Calculated properties

Compound, Case, Theory, Remark, log K for binding at 25 °C
ligand exchange reaction [Zn(H2O)6]²⁺ + C2H4N4 → [Zn(C2H4N4)(H2O)5]²⁺ + H2O in water, "ligand, in any protonation state: 3-amino-1,2,4-triazole", DLPNO-CCSD(T)/CBS//B3LYP-D4 plus ωB97M-V/SMD solvation with no outer waters, the same calculation in ωB97M-V/SMD missed its lab check; the method's mean absolute error on like measurements is 9.5 log units, 1.7